Calculated properties

| crystal | space group | functional | remark | result |
|---|---|---|---|---|
| monoclinic Mg<sub>3</sub>FeAl<sub>8</sub>Si<sub>10</sub>O<sub>36</sub> | C2 | r²SCAN+U shifted to the HSE06 gap | - | zero-frequency electronic refractive index 1.52; high-frequency dielectric constant 2.32; RI at 589 nm 1.53; optical birefringence (λ → ∞) 0.013; birefringence value (Δn) at λ = 589 nm 0.013; Abbe value 73 |
| Sm6NiBr10 | P-1 | r²SCAN+rVV10 shifted to the HSE06 gap | - | zero-frequency electronic refractive index 2.82; high-frequency dielectric constant 7.98; RI at 589 nm 1.99; optical birefringence (λ → ∞) 0.229; birefringence value (Δn) at λ = 589 nm 0.310; direct absorption onset at α = 1 μm⁻¹ 0.72 eV |
| triclinic AgZn<sub>3</sub>GaS<sub>5</sub> | P1 | r²SCAN shifted to the HSE06 gap | - | zero-frequency electronic refractive index 2.34; high-frequency dielectric constant 5.46; RI at 589 nm 2.45; optical birefringence (λ → ∞) 0.020; birefringence value (Δn) at λ = 589 nm 0.022; Abbe value 15 |
| Dy3Ga5O12 | Ia-3d | r²SCAN shifted to the HSE06 gap | 4f levels left out | zero-frequency electronic refractive index 1.90; high-frequency dielectric constant 3.59; RI at 589 nm 1.92; Abbe value 49; direct absorption onset at α = 1 μm⁻¹ 5.29 eV; computed energy difference ΔE (absorption onset minus band gap) 0.00 eV |